{"formula": "Hg6Zn3TeS5Se3", "sg": "P1", "case": "middle pair", "xc": "Stillinger-Weber (force field)", "pair binding energy (negative = bound) [eV]": 0.021}
{"formula": "GaAl3S4F4", "sg": "P3m1", "xc": "HSE06+D3", "calculated energy band gap [eV]": 4.98}
{"formula": "Pt2WGe3(110) slab", "sg": "Pmc21", "case": "10.1 Å film", "xc": "HSE12s", "calculated energy band gap [eV]": 0.00}
{"formula": "CaB2GeO6", "sg": "R-3", "case": "gallium substitutional on germanium, 1 in 4", "xc": "PBEsol", "substitutional energy [eV]": 1.78}
{"formula": "Cu2HgI4 (cuprous mercuric iodide)", "sg": "P-42m", "case": "sulfur substitutional on iodine, 1 in 16", "xc": "vdW-DF3-opt1", "remark": "doubtful: it includes the strain energy of another functional's geometry", "substitutional energy [eV]": 0.66}
{"formula": "PbIrNb", "sg": "F-43m", "xc": "EV93", "calculated energy band gap [eV]": 0.77}
{"formula": "MoW2ZrSe5S3", "sg": "Pm", "xc": "rSCAN", "remark": "doubtful", "optical extinction coefficient at a wavelength of 589 nm": 0.603}
{"formula": "Al3Zr2", "sg": "Fdd2", "xc": "N12", "calculated energy band gap [eV]": 0.00}
{"formula": "SnCu4Au4(001) slab", "sg": "I4/m", "case": "8.7 Å film", "xc": "vdW-DF2", "remark": "doubtful", "electronic DOS in a window of about ±0.2 eV centered on the Fermi energy [states/eV per atom]": 0.358}
{"formula": "Sr2GeS4", "sg": "Fddd", "xc": "r2SCAN", "electron effective mass [mₑ]": 0.65}
{"formula": "GaPtV", "sg": "Cmcm", "xc": "r2SCAN", "electronic DOS in a window of about ±0.4 eV centered on the Fermi energy [states/eV per atom]": 0.593, "maximum local spin moment [Bohr magnetons]": 1.967}
{"formula": "Pt2CoHf", "sg": "I4/mmm", "xc": "PBEsol", "remark": "without LO-TO splitting", "highest optical phonon frequency at Γ [1/cm]": 201}
{"formula": "MnSc2S4", "sg": "Fd-3m", "case": "neutral scandium vacancy defect, 28-atom cell", "xc": "PBEsol+DMFT", "remark": "not the ground state", "maximum long-time d-shell magnetic moment in the paramagnetic phase [Bohr magnetons]": 4.668, "largest instantaneous d-shell magnetic moment [Bohr magnetons]": 4.706}
{"formula": "Mg4Sr(100) slab", "sg": "I4/m", "case": "10.8 Å film", "xc": "r2SCAN", "remark": "doubtful: the cells may differ in a second way, such as a distortion that only some of them made, so their differences needn't come from the stated change", "surface energy per unit area [J/m^2]": 0.53}
{"formula": "Sn2NiPd9", "sg": "P4/mmm", "case": "lead substitutional on tin, 1 in 4", "xc": "rev-vdW-DF2", "remark": "doubtful: the cells may be in different spin or electronic states, so their differences needn't come from the stated change", "total magnetic moment per cell [Bohr magnetons]": 0.384}
{"formula": "RuLaSi2", "sg": "P21/m", "case": "gold substitutional on ruthenium, 1 in 8", "xc": "HSE12s", "electronic DOS in a window of about ±0.4 eV centered on the Fermi energy [states/eV per atom]": 0.292}
{"formula": "Al6Pt9Pd", "sg": "Cm", "case": "middle pair", "xc": "r²SCAN+SOC", "electronic DOS in a window of about ±0.4 eV centered on the Fermi energy [states/eV per atom]": 0.288}
{"formula": "NiZr3(110) slab", "sg": "Cmcm", "case": "12.3 Å film", "xc": "HSEsol", "electronic DOS in a window of about ±0.2 eV centered on the Fermi energy [states/eV per atom]": 0.646}
{"formula": "AlZnCa", "sg": "C2/m", "case": "neutral zinc on the aluminum site, 36-atom cell, from the pure elements", "xc": "SevenNet-l3i5 (machine-learned potential)", "E_form [eV]": 0.12}
{"formula": "SnTiSr2O6", "sg": "Fm-3m", "xc": "AM05", "bulk modulus B [GPa]": 167}
{"formula": "AlGa3As3Sb", "sg": "R3m", "case": "neutral antimony vacancy defect (next to 3 Al and 1 Ga), 48-atom cell, from the pure elements", "xc": "PBEsol", "remark": "doubtful", "E_form [eV]": 2.00}
{"formula": "Fe2Si3Ge5As3P5", "sg": "P1", "xc": "PET-OMat-S (machine-learned potential)", "atomic volume [Å³/atom]": 17.9}
{"formula": "Li3SbNi2O6(010) slab", "sg": "C2/m", "case": "4.5 Å film", "xc": "r2SCAN", "maximum local spin moment [Bohr magnetons]": 1.576}
{"formula": "Ni4ZrP2", "sg": "P42/mnm", "case": "neutral nickel on the phosphorus site, 28-atom cell", "xc": "r2SCAN", "electronic DOS in a window of about ±0.4 eV centered on the Fermi energy [states/eV per atom]": 0.758}
{"formula": "La2PTe", "sg": "R-3m", "xc": "r2SCAN", "electronic DOS in a window of about ±0.4 eV centered on the Fermi energy [states/eV per atom]": 0.418}
{"formula": "Al2Ru", "sg": "I4/mmm", "case": "cadmium substitutional on ruthenium, 1 in 16", "xc": "TM", "remark": "doubtful: it includes the strain energy of another functional's geometry", "substitutional energy [eV]": 3.23}
{"formula": "NiZnLaGe2", "sg": "I-4m2", "case": "indium substitutional on zinc, 1 in 5", "xc": "HSE06", "substitutional energy [eV]": 0.74}
{"formula": "BaO2F", "sg": "R3m", "xc": "HSE06", "electronic DOS in a window of about ±0.4 eV centered on the Fermi energy [states/eV per atom]": 0.724}
{"formula": "CuNiHfMg(110) slab", "sg": "F-43m", "case": "8.8 Å film", "xc": "r2SCAN", "nearest-neighbor distance averaged over all atoms [angstrom]": 2.575, "slab thickness d between the centres of the outermost atoms [angstrom]": 6.879, "closest atom–atom distance [angstrom]": 2.510}
{"formula": "CoFe8", "sg": "I4/mmm", "case": "neutral iron vacancy defect (next to 2 Co and 6 Fe), 27-atom cell", "xc": "r2SCAN", "mean radial displacement of the defect's first coordination shell (positive outward) [angstrom]": -0.090, "maximum change in position of a host atom [angstrom]": 0.115}
{"formula": "Ni3CoFe(110) slab", "sg": "I4mm", "case": "6.9 Å film", "xc": "PBEsol", "workfunction [eV]": 4.84}
{"formula": "Cu2SiTe3", "sg": "Cc", "case": "(010) surface, 6.2 Å film", "xc": "HISS", "remark": "doubtful: it includes the strain energy of another functional's geometry", "surface energy per unit area [J/m^2]": 0.45}